Simulation summary

ZrSeS in P3m1 by HSE06 hybrid DFT → formation energy -1.7 eV per atom
KAg2SbS4 in I-42m by r2SCAN meta-GGA → formation energy -0.5 eV per atom